[PBEsol] BiCu, substitutional Ge on the Bi site (11-fold site) in a sheet, 1 in every 16 substituted: D(E) averaged from about 0.4 eV below to about 0.4 eV above E_F = 0.338 states/eV per atom
[r2SCAN+SOC] ordered In₀.₂₅Ga₀.₅Al₀.₂₅As in Amm2, orthorhombic, neutral Ga on the As site (next to 2 Ga and 2 In), 64-atom simulation cell, with respect to the elemental phases (remark: doubtful: it includes the strain energy of another functional's geometry): formation energy = 2.16 eV
[HSE06] Ca₂O₂Cl₃(010) surface in C2/m, monoclinic, 10.0 Å thin film: vacuum work function = 6.22 eV
[TASK] AuGeP₂ in I4̄2d, tetragonal: D(E) averaged from about 0.2 eV below to about 0.2 eV above E_F = 0.470 states/eV per atom
[OFR2] ScTe₃ in P2₁/m, monoclinic (remark: doubtful): D(E) averaged from about 0.4 eV below to about 0.4 eV above E_F = 0.265 states/eV per atom
[r2SCAN] BiGaTe₂(101̄0) surface in R3̄m, rhombohedral, 7.6 Å thin film: VBM depth below vacuum = 4.75 eV
[PET-MAD-S 1.6 (machine-learned potential)] Ca2AgAuAs2 in P-6m2 (remark: without LO-TO splitting): highest phonon wavenumber at q = 0 (without LO–TO splitting) = 223 1/cm
[HLE17] Hf₂Be₁₇ in R3̄m, rhombohedral, substitutional Ti on the Hf site, 1 in every 4 substituted: D(E) averaged from about 0.4 eV below to about 0.4 eV above E_F = 0.177 states/eV per atom